Computed values

V4Nb2MoWSe16 in #38 | r²SCAN+rVV10 | net moment: 0.17 μB per atom
HfVS4 in #12, on the lattice of HfSnS4 | DFT-LDA | net moment: 0.17 μB per atom
TiTaNiGa5 in #123 | HSE12 | net moment: 0.39 μB per atom
VTi2S2Se4 in #156, on the lattice of TaTi2S2Se4 | DFT-LDA | net moment: 0.07 μB per atom
CsTiSe2 in #15, -3% biaxial strain in the (100) plane | B3LYP | net moment: 0.25 μB per atom
CoNi3Cu2 in #156, -1.2% uniaxial strain along [11-20] | mBEEF | net moment: 0.62 μB per atom
AuCu3-type UPb3 | r2SCAN meta-GGA (remark: not the ground state; doubtful: the cell isn't fully relaxed) | net moment: 0.70 μB per atom
triiron aluminide in #139, spins ferromagnetic | LDA (VWN) | net moment: 1.36 μB per atom [measured: Fe3Al (Fm-3m): saturation moment per atom = 1.3 μB]
LiFeO3 in R-3 | r2SCAN meta-GGA | net moment: 0.00 μB per atom
CrPt2Ga in #123 | DFT-LDA | net moment: 0.00 μB per atom
FeAlSe3 in #36 | HSE06 hybrid DFT | net moment: 0.20 μB per atom
Ru4IrCoSi2 in P-4m2 | r2SCAN meta-GGA | net moment: 0.60 μB per atom